Calculated properties

compound	case	functional	remark	result
CdTe:I (F-43m, N_I = 2.3×10²⁰ cm⁻³, 1.56% of Te sites)	ordered neutral dopants, r2SCAN+rVV10 lattice parameters of the pristine host, spin-orbit coupling neglected	TASK on r2SCAN geometries	not checked against measurements	no. of mobile electrons per dopant atom 1
rutile GeO₂ (P42/mnm) with F at 3.12% of the O positions and a dopant density of 2.2 × 10²¹ /cm³	non-SOC calculation, ordered array of neutral impurities, host at its undoped r2SCAN lattice constants	HSE06 on r2SCAN geometries	not checked against measurements	no. of mobile electrons per dopant atom 1; theoretical forbidden energy gap of the dopant-free host 3.719 eV